When the (11-20) face of CuScS2 [P3m1, no. 156] (t_film = 9.3 Å) is calculated with HSEsol, the ionization potential is 5.58 eV.
When Li_{i}[0] in ordered Mg0.8Zn0.2O [R-3m, no. 166] (40-atom supercell) is calculated with DFT (PBEsol), the largest shift of a host atom is 0.265 Å.
When Cl_{C} in LaB4C2 [Amm2, no. 38] (1 out of 8) is calculated with DFT (PBE), the substitution energy is 0.95 eV.
When the (110) surface of rock-salt HfC [Fm-3m] (14.5 Å film) is calculated with DFT (LDA), the surface energy is 4.10 J/m². Experiment gives HfC (phase not stated) a mean surface energy of 2.13 J/m² (1723 K, multiphase equilibrium).
We ran DFT (LDA) on NiCoO4 [P2/m, no. 10] and found that its density of states within about 0.2 eV of the Fermi level is 0.567 states/eV per atom, its spin polarisation near the Fermi level is -56.10 % and its largest spin moment on one atom is 0.664 μB.
When the (010) face of PdTiSi2 [Pmc2_1, no. 26] (t_film = 9.6 Å) is calculated with DFT (PBE), the mean distance to the nearest neighbour is 2.439 Å, the distance between the film's outermost nuclei is 8.878 Å and the shortest distance between two atoms is 2.378 Å.
We ran r2SCAN+rVV10 on H_{O} (site 1 of 5) in WSnO5 [Pmma, no. 51] (H doping level: 10%) and found that its density of states within about 0.4 eV of the Fermi level is 0.130 states/eV per atom.
When the (10-10) surface of RuIr2NiAl4 [R-3m] (3.6 Å film) is calculated with DFT (PBEsol), the mean distance to the nearest neighbour is 2.433 Å, the distance between the film's outermost nuclei is 2.775 Å and the shortest distance between two atoms is 2.327 Å.
When Al5Ni2 [R-3m, no. 166] is calculated with DFT (PBE), the lattice constant a is 2.835 Å, the lattice constant c is 43.08 Å, the density is 4.192 g/cm³, the mean distance to the nearest neighbour is 2.522 Å and the shortest distance between two atoms is 2.462 Å.
We ran PET-OMat-S (machine-learned potential) on the (001) face of MoW2 [I4/mmm, no. 139] (t_film = 4.7 Å) and found that its surface energy is 3.82 J/m².
When the (110) face of rocksalt aluminum nitride (t_film = 10.0 Å) is calculated with LAK, the ionization potential is 4.72 eV. Experimentally, AlN (P63mc) has an ionisation energy of 9.5 eV (air-exposed epitaxial film, unchanged after sputter and anneal, synchrotron ARUPS).
We ran HSE06@PBE on the (100) surface of Ga2AlP3 [I-4m2] (3.9 Å film) and found that its ionization potential is 6.22 eV.
When the (001) surface of diamond-cubic Ge [Fd-3m] (7.1 Å film, hydrogen-capped) is calculated with MS2, the electron affinity is 3.29 eV.
When NiCo3Si2 [P2_1/m, no. 11] is calculated with PET-OMat-S (machine-learned potential), the shear modulus (Hill average) is 99.02 GPa, the Young's modulus (Hill average) is 256.9 GPa, the Poisson's ratio (Hill average) is 0.297, the longitudinal speed of sound in a polycrystal is 6.744 km/s, the transverse speed of sound in a polycrystal is 3.624 km/s and the elastic Debye temperature is 546.6 K.
We ran DFT (PBE) on As_{S} (site 1 of 2) in tungsten sulfoselenide [P-6m2, no. 187] (1 out of 12) (remark: doubtful: it includes the strain energy of another functional's geometry) and found that its substitution energy is 2.07 eV.
We ran HSE06@PBE on the (100) surface of BaZnAsF [P4/nmm] (8.4 Å film) and found that its calculated smallest direct gap is 1.699 eV.
When Hf2CN [C2/m, no. 12] is calculated with DFT (r2SCAN), the lattice constant a is 10.75 Å, the lattice constant b is 3.243 Å and the lattice constant c is 5.614 Å.
We ran DFT (LDA) on the (110) surface of ZnO [F-43m] (8.1 Å film) and found that its calculated smallest direct gap is 1.214 eV. Experimentally, bulk ZnO (zinc blende, F-43m) has a band gap of 3.27 eV.
When B_{C} in Ti2CSn MAX phase (with 12.5% boron and +1.6% equibiaxial strain parallel to (0001) in the ordered crystal's frame) is calculated with DFT (r2SCAN), the density of states within about 0.4 eV of the Fermi level is 0.446 states/eV per atom.
We ran DFT (PBEsol) on ReMoS2Te2 [Imm2, no. 44] and found that its density of states within about 0.4 eV of the Fermi level is 0.388 states/eV per atom.
When ordered Cd0.5Zn0.5Te [P3m1, no. 156] is calculated with bond-order (force field), the volume is 30.7 Å³ per atom.
We ran DFT (PBEsol) on AgCuAl2 [P2/m] and found that its density of states within about 0.4 eV of the Fermi level is 0.346 states/eV per atom.
When Ga3Hf5 [P6_3/mcm, no. 193] is calculated with MS2 (remark: doubtful: the average over energy may be far from the value at the Fermi level itself, and can even change the other way), the density of states within about 0.4 eV of the Fermi level is 0.708 states/eV per atom.
When a film with its surfaces parallel to the (110) planes of zirconium monosulfide (thickness of about 8 Å, with substitution of the outermost S by Te) is calculated with DFT (PBEsol), the work function is 4.00 eV.
We ran DFT (LDA) on the (010) face of ordered In0.5Ga0.5N [Cm, no. 8] (t_film = 10.1 Å) (remark: doubtful: it includes the strain energy of another functional's geometry) and found that its surface energy is 1.73 J/m².
When NbSiC2 [P6_3mc, no. 186] is calculated with DFT (r2SCAN), the lattice constant a is 3.201 Å and the lattice constant c is 11.09 Å.
We ran HSEsol on the (100) face of ordered Mg0.4Cd0.2Hg0.4S [I-4m2, no. 119] (t_film = 4.1 Å) (remark: doubtful: the cells may differ in a second way, such as a distortion that only some of them made, so their differences needn't come from the stated change) and found that its ionization potential is 6.19 eV.
When the (001) face of pyrite-type HAlO2 (t_film = 9.5 Å) is calculated with DFT (PBE), the ionization potential is 6.93 eV.
We ran DFT (PBE) on the (110) face of zincblende aluminium phosphide (t_film = 11.6 Å) and found that its surface energy is 0.90 J/m².
When H substituting for O (site 3 of 6) in Al3GaO6 [Cm] (1 in 24) is calculated with DFT (r2SCAN), the lattice constant a is 11.97 Å, the lattice constant b is 2.981 Å, the lattice constant c is 5.714 Å, the mean distance from the doped site to its 4 nearest neighbours is 2.159 Å and the change in volume per atom is 2.146 %.
We ran revPBE on a 2D sheet of ZrSSe and found that its calculated band gap is 0.66 eV.
When S substituting for Br in Cs2PdBr4 [P4/mmm] (1 in 16) is calculated with MACE-MPA-0 (machine-learned potential), the substitution energy is 1.89 eV.